DFT results

Formula	Method	Result
O on Li(110) under -4.9% strain	PET-MAD (a learned potential)	E_ads(O) at 1/4 ML -6.29 eV; O adsorption energy (θ = 1/4 → 1/2 ML) -5.77 eV; differential O adsorption energy from 1/2 to 1 ML -5.90 eV; vertical vibrational frequency of oxygen at a coverage of 1/4 monolayer 300 cm-1
oxygen on Co(0001)	r2SCAN (our DFT code, four layers)	E_ads(O) at 1/4 ML -2.76 eV; O adsorption energy (θ = 1/4 → 1/2 ML) -1.91 eV; differential O adsorption energy from 1/2 to 1 ML -1.09 eV; Φ(1/4 ML) − Φ(clean) 0.54 eV
O on Sc(0001) under -3% strain	PET-MAD (a learned potential)	E_ads(O) at 1/4 ML -7.51 eV; O adsorption energy (θ = 1/4 → 1/2 ML) -7.14 eV; differential O adsorption energy from 1/2 to 1 ML -7.14 eV; vertical vibrational frequency of oxygen at a coverage of 1/4 monolayer 414 cm-1
O* on the Ru(0001)-supported Re monolayer with -2% applied strain	BEEF-vdW (VASP, free layers: 2, layers: 4)	E_ads(O) at 1/4 ML -3.01 eV; O adsorption energy (θ = 1/4 → 1/2 ML) -2.96 eV; Φ(1/4 ML) − Φ(clean) 0.14 eV; vertical vibrational frequency of oxygen at a coverage of 1/4 monolayer 542 cm-1
O on Pt(111) under -0.5% strain	the mean of r2SCAN and BEEF-vdW	E_ads(O) at 1/4 ML -1.01 eV; O adsorption energy (θ = 1/4 → 1/2 ML) -0.452 eV; differential O adsorption energy from 1/2 to 1 ML 0.696 eV; Φ(1/4 ML) − Φ(clean) 0.11 eV; vertical vibrational frequency of oxygen at a coverage of 1/4 monolayer 464 cm-1; energy cost of switching the first and second atomic layers with O on the surface 0.00 eV/atom
O on Cu(111) under +2.7% strain	r2SCAN (VASP, four layers)	E_ads(O) at 1/4 ML -1.84 eV; O adsorption energy (θ = 1/4 → 1/2 ML) -0.581 eV; differential O adsorption energy from 1/2 to 1 ML 0.842 eV
oxygen on Zr(0001) at +0.8% strain	the mean of r2SCAN and BEEF-vdW	E_ads(O) at 1/4 ML -6.07 eV; Φ(1/4 ML) − Φ(clean) -0.18 eV; energy cost of switching the first and second atomic layers with O on the surface 0.00 eV/atom
atomic oxygen on the Mo monolayer supported on Rh/Ir(111)	the mean of r2SCAN and BEEF-vdW	E_ads(O) at 1/4 ML -4.23 eV; O adsorption energy (θ = 1/4 → 1/2 ML) -4.18 eV; differential O adsorption energy from 1/2 to 1 ML -3.72 eV; Φ(1/4 ML) − Φ(clean) -0.15 eV; vertical vibrational frequency of oxygen at a coverage of 1/4 monolayer 519 cm-1; energy cost of switching the first and second atomic layers with O on the surface 0.41 eV/atom